Calculated properties

1. Ca2RuZn3 in R-3m: DFT (r2SCAN) cell volume per atom 18.6 Å³/atom
2. SrAg2S2 in #164: DFT (r2SCAN) effective mass of electrons 0.20 m₀
3. AgCuGa2Se4 in I-42m: vdW-DF-cx cell volume per atom 23.7 Å³/atom
4. ordered Ru2Ge0.5Si0.5 in #123: DFT (PBEsol) DOS near EF (about ±0.2 eV) 1.282 states/eV per atom, orientationally averaged unscreened plasma frequency 7.034 eV, intraband plasma energy for polarisation parallel to the basal plane 7.206 eV, free-carrier plasma energy in the c direction 6.676 eV, direction-averaged resistivity scaling figure of merit (ρ0λ) 5.169 10⁻¹⁶ Ω m², basal-plane resistivity scaling figure of merit (ρ0λ) 5.004 10⁻¹⁶ Ω m²
5. SrCuAl3 in #42: PET-MAD-S 1.6 (machine-learned potential) highest Gamma-point phonon wavenumber of the calculated cell 299.8 cm⁻¹
6. V4Co4SiGe3 in #215, pressure: 8 GPa: hybrid DFT (HSE06) cell parameter a 5.353 angstrom, D_calc 7.423 g cm⁻³, mean NN distance 2.308 angstrom, shortest Ge–neighbor distance in the first coordination shell 2.327 angstrom, distance from Ge to its farthest first-shell neighbor 2.327 angstrom, relative volume change -3.497 %
7. Ga2Sc2BN5 in #44: DFT (PBEsol) formation energy from the elements -0.83 eV atom⁻¹
8. LuNi4Ge in #216: HSE12s computed band gap 0.00 eV
9. ordered Hf0.5Ti1.5Ge in #107: hybrid DFT (HSE06) DOS near EF (about ±0.2 eV) 0.720 states/eV per atom
10. NaAg2ScCl6 in #148, ε_[1-100] = +1%, uniaxial: DFT (r2SCAN) low-frequency dielectric constant 10.0
11. CuSn4 in Ccce: HISS cell volume per atom 23.7 Å³/atom
12. In3GaAs3P in R3m: DFT (r2SCAN) cell volume per atom 26.4 Å³/atom